DFT results

MoOCl4 adsorbed on a full inhibitor layer of acetic acid (bound by AcOH + OH* → C2H3O2* + H2O; 5.4 per nm²), less one molecule per cell, on amorphous Al2O3 with 7.2 OH per nm² (1.11 nm² cell) was studied in r2SCAN+rVV10 (remark: one patch of a glass that a learned potential made; the reference layer relaxed to a lower form; the slab has a lower form), where its d_min(Mo_molecule–O_inhibitor) equals 2.25 angstrom, its elevation of the precursor's Mo above the highest non-hydrogen atom of the undisturbed layer equals 0.0 angstrom and its net Bader charge of the adsorbed molecule equals -0.07 e.